DFT results

Mn6ZnGeN2 (Pmmn, No. 59); r2SCAN; bulk modulus: 94 GPa
InSn3Sb (R-3m, No. 166); r2SCAN+rVV10; bulk modulus: 45 GPa